Computed values

Task: estimate the r2SCAN with HSE06 band edges result for Mn_{Si} in 4H-SiC (#186) (on the 2a site with 4 C neighbours at a mean 1.88 Å) (remark: less sure for a partly filled d or f shell; the host's gap may be too narrow; this method missed its lab check).
Answer: donor level (0/+) above Ev 1.46 eV, donor level (0/+) below Ec 1.68 eV, acceptor level (-/0) above Ev 1.91 eV, acceptor level (-/0) below Ec 1.23 eV, double acceptor level (2-/-) above Ev 2.48 eV and double acceptor level (2-/-) below Ec 0.66 eV

Task: estimate the r2SCAN+rVV10 result for the (10-10) surface of wurtzite ZnO with 4.5 HCl per nm² adsorbed on the bare surface (1.34 nm² cell).
Answer: Bader charge state (average net charge) of newly added Cl attached to 2 Zn -0.62 e and mean Cl-Zn bond length for added Cl bonded to 2 Zn 2.392 Å

Q: What does DD-r2SCAN give for substitutional vanadium on the In site in bixbyite In₂O₃ (#206) (on the In site with 6 O neighbours at a mean 2.19 Å, net spin 0 μB at charge +2 and 1 μB at charge +1) (remark: the host also self-traps holes; such values missed their lab check)?
A: The emission linewidth at 0 K for hole capture by the +1 charge state is 0.45 eV.

Task: estimate the optB88-vdW//rev-vdW-DF2 result for the reaction CH3NHCH* → CH3NHC* + H* on Cu(111) (remark: the same calculation in rev-vdW-DF2 missed its lab check).
Answer: transition-state energy relative to the adsorbed reactant 0.83 eV

Q: What does a collision-limit estimate on PBE0-D3(BJ) give for the gas-phase reaction Zr(NMe2)(OH)3 → Zr(OH)3 + NMe2 (remark: not checked against measurements)?
A: The common logarithm of an upper bound on the high-pressure-limit rate constant in s⁻¹ at 200 °C is -18.9, the common logarithm of an upper bound on the high-pressure-limit rate constant in s⁻¹ at 300 °C is -12.4 and the common logarithm of an upper bound on the high-pressure-limit rate constant in s⁻¹ at 400 °C is -7.8.

Q: What does transition-state theory on r2SCAN+rVV10 give for the reaction Sr-O + H2O → Sr-OH + H-O of one molecule with one Sr-O bond in a-SrTiO₃ (at one 2.59 Å bond picked as typical, with the attacked Sr bonded to 7 O, and the leaving O to 1 Ti and 3 Sr at angles of 106°, 110° and 118° to the bond) (remark: not checked against measurements; a learned potential made the glass; other bonds change too; the search is unsure in glasses with a metal; the attacked bond doesn't fully break; no tunnelling or back reaction)?
A: The log₁₀ of the elementary-step rate constant in s⁻¹ once the molecule has reached the bond, at 400 °C is 10.7, the log10 per-bond rate (s⁻¹, equilibrated with 1 bar of gas, 400 °C) is 4.0, the log₁₀ of the elementary-step rate constant in s⁻¹ once the molecule has reached the bond, at 900 °C is 11.6 and the log10 per-bond rate (s⁻¹, equilibrated with 1 bar of gas, 900 °C) is 4.3.

Q: What does HSE give for Vac_{O}–Sn_{Ga} in InGaZnO₄ (#10) (with its cations ordered, in its lowest form at each charge) (remark: not checked against measurements)?
A: The minimum principal component of the elastic dipole tensor, charge state +1, Fermi level at the valence band maximum (positive for expansion) is -0.4 eV, the middle eigenvalue of the elastic dipole tensor, charge state +1, EF at the valence band maximum (positive for lattice expansion) is 0.6 eV and the highest principal component of the elastic dipole tensor, P_max (charge state +1, Fermi level at the valence band maximum, positive for expansion of the host) is 9.7 eV.

Q: What does binary-encounter-Bethe (BEB) theory on Hartree-Fock orbitals with an ωB97M-V threshold give for gaseous SiMe3(OPh) (name: trimethyl(phenoxy)silane) (remark: not checked against measurements)?
A: The σ_max (total electron-impact ionization) is 24.9 Å² and the electron impact energy at maximum σ_ion is 76 eV.

Q: What does r²SCAN give for B-doped Rh Σ5 (310)[001] symmetric tilt grain boundary (fcc) (most stable interstitial site, one solute atom per 0.91 nm²) (remark: this method missed its lab check)?
A: The energy of the segregated solute minus that of the solute on an interstitial site in bulk Rh is -1.08 eV.

Q: What does scalar-relativistic r2SCAN give for an isolated neutral Zn–Re atom pair (lowest electronic state found)?
A: The HOMO energy at 0.35 Å is -5.67 eV, the HOMO energy at 0.4 Å is -5.32 eV, the HOMO energy at 0.45 Å is -5.34 eV, the HOMO energy at 0.5 Å is -5.38 eV, the HOMO energy at 0.6 Å is -4.82 eV and the HOMO energy at 0.7 Å is -4.42 eV.

Q: What does DFT-LDA give for calcium-doped HfO₂ in the polar Pca2_1 phase, Ca on 3.12% of cation sites with compensating V_O on 1.56% of O sites ((111) film at +1% biaxial strain, one quasi-random Hf31CaO63 cell, uniform polarization reversal with oxygen crossing the cation planes, through Pbcm) (remark: the same calculation in r2SCAN+rVV10 missed its lab check; real films switch at far lower fields)?
A: The homogeneous-switching coercive field from the path's steepest slope, forward is 21.0 MV/cm and the homogeneous-switching coercive field from the path's steepest slope, backward is 19.4 MV/cm.

Q: What does harmonic transition-state theory on RPBE//rev-vdW-DF2 give for the H-transfer step from adsorbed CHCHCHCHCCHC to the Ru(10-11) surface, CHCHCHCHCCHC* → CHCCHCHCCHC* + H* (remark: close to its periodic image, so may depend on the cell's size)?
A: The log10(k1/s⁻¹), forward step, T = 200 °C is 9.8, the log10(k1/s⁻¹), forward step, T = 300 °C is 10.3, the log10(k1/s⁻¹), forward step, T = 400 °C is 10.7 and the log10 of the reverse rate constant in s⁻¹ at 300 °C, per site at unit coverages is 5.6.

Q: What does DD-r2SCAN give for Be_{Si} in diamond cubic Si (in its lowest form at each charge)?
A: The diagonal component of the isotropic elastic dipole tensor, P11 = P22 = P33 (charge state -2, EF at VBM, positive for lattice expansion) is -4.5 eV.

Q: What does HSE give for Sn_ad on free-standing puckered single-layer SnSe (remark: not checked against measurements)?
A: The neutral-defect formation energy with μ_Sn from α-Sn is 1.56 eV, the E_f (q = 0, Sn-rich) is 1.56 eV and the E_f (q = 0, Se-rich) is 2.35 eV.

Q: What does LAK + Boltzmann transport give for Al₅Mo(10-11)-Al (R-3c), flat clean surface (cut with its top layer 0.32 Å above the next (Al) layer, termination variant 1, primitive surface cell) (remark: the same calculation in r2SCAN missed its lab check on pure metals)?
A: The degree of diffuse electron scattering, 1 - p (0 when purely specular) is 0.894, the Δρ·d per surface, thick-film limit, averaged over current directions is 36.78 μΩ cm nm, the one surface's contribution to (ρ − ρ0)d in a thick film with current along [1-210] is 34.08 μΩ cm nm, the one surface's contribution to (ρ − ρ0)d in a thick film with current along [10-1-2] is 39.46 μΩ cm nm, the surface diffuseness 1 − p of the unrelaxed structure (0 = fully specular) is 0.794 and the (ρ_film − ρ0)·t/2 for a thick film with two identical, totally diffuse surfaces is 41.14 μΩ cm nm.

Q: What does DFT-LDA give for wz-GaN with a cation-site Sc concentration of 41.7% ((0001) film at 0% biaxial strain, one quasi-random Ga28Sc20N48 cell, single domain) (remark: not checked against measurements)?
A: The stiffness matrix element C11 is 278 GPa, the stiffness matrix element C12 is 149 GPa, the stiffness matrix element C13 is 135 GPa, the stiffness matrix element C33 is 196 GPa and the stiffness matrix element C44 is 74 GPa.

Task: estimate the scalar-relativistic ωB97M-V result for an isolated neutral Zn–Nb atom pair (lowest electronic state found, relative to the separate atoms) (remark: not checked against measurements).
Answer: interaction energy at a separation of 0.3 Å 7895.3 eV, interaction energy at a separation of 0.35 Å 5313.7 eV, interaction energy at a separation of 0.4 Å 3689.2 eV, interaction energy at a separation of 0.45 Å 2627.9 eV, interaction energy at a separation of 0.5 Å 1931.6 eV and interaction energy at a separation of 0.6 Å 1052.2 eV

Task: estimate the r2SCAN+rVV10 result for the reaction Ta-O + H2O → Ta-OH + H-O of one molecule with one Ta-O bond in a-Ta₂O₅ (at one 1.85 Å bond picked for a low transition state, with the attacked Ta bonded to 5 O, and the leaving O to 2 Ta at an angle of 134° to the bond, in the product) (remark: a learned potential made the glass; other bonds change too; the attacked bond doesn't fully break).
Answer: attacked-Ta Bader charge 2.96 e, Bader charge on the leaving O atom -1.26 e, Bader effective charge of the O atom originating from the molecule -1.31 e and partial charge (Bader) on the transferred H 0.65 e

Q: What does r²SCAN give for wurtzite GaN with Li on 12.5% of the cation sites and Ta on 12.5% of the cation sites (stress-free, one quasi-random Ga36Li6Ta6N48 cell, single domain) (remark: not checked against measurements)?
A: The e31 is -0.50 C/m², the e15 is -0.18 C/m² and the clamped-film piezoelectric coefficient e31,f is -0.33 C/m².

Q: What does harmonic transition-state theory on r2SCAN+rVV10//rev-vdW-DF2 give for the reaction Ru(EtCp)2* → Ru(cyclo[C(CHCH3)CHCHCHCH])(EtCp)* + H* on Al-terminated RuAl(100) (remark: the same calculation in rev-vdW-DF2 missed its lab check on barriers; a bond is so stretched that an adsorbate may be little more than its pieces)?
A: The log10 of the reverse rate constant in s⁻¹ at 300 °C, per site at unit coverages is -3.6.

Task: estimate the ωB97M-V//ωB97X-D3(BJ) result for the gas-phase dissociation WCl5(NH2)⁺ → WCl4(NH2) + Cl⁺ (remark: not checked against measurements).
Answer: ΔE of dissociation at 0 K 5.22 eV

Task: estimate the r2SCAN+rVV10 result for one CO molecule in Si₃₂C₁₆O₄₈H₃₂ supercell representing OSG (SiCOH) with one CH₂ bridge per three oxygen bridges (remark: not checked against measurements; the glass is a bond-switching model).
Answer: insertion energy at the most favorable site (from the gas phase, negative when bound, median across 5 cells) -0.30 eV and incorporation energy with zero-point correction at the most stable site (from the free gas, negative if exothermic, median over 5 cells) -0.27 eV

Task: estimate the binary-encounter-Bethe (BEB) theory on Hartree-Fock orbitals with an ωB97M-V threshold result for gaseous MoHF5 (name: pentafluorohydridomolybdenum) (remark: not checked against measurements; Hartree-Fock's electronic state may differ from DFT's).
Answer: total EI cross section (200 eV) 7.78 Å², total EI cross section (500 eV) 5.28 Å² and total EI cross section (1000 eV) 3.40 Å²

Task: estimate the LAK on r2SCAN geometries result for an O atom (bonded to 2 In and 1 Ga; 3.88 Å from the defect) at an O vacancy (charge +2; the missing O was bonded to 2 In and 1 Ga; nearest metals In at 2.4 Å, In at 2.5 Å, Ga at 3.0 Å, In at 3.2 Å and Ga at 3.4 Å) in amorphous ternary oxide containing indium and gallium in a mole ratio of 3 to 1 (remark: such values missed their lab check; a learned potential made the glass).
Answer: ¹⁷O QCC (C_Q) 4.28 MHz